Compound  Symmetry  Functional  Cell volume per atom [A^3/atom]
CaTe<sub>4</sub>Tl<sub>2</sub>  Cccm, #66  DFT-r2SCAN  35
B<sub>3</sub>N<sub>2</sub>Sb  P-4m2, #115  vdW-DF3-opt1  10
Cu3BS4  I-42m  DFT-r2SCAN  16
K2PCl5  I4mm  r2SCAN+D3(BJ)  27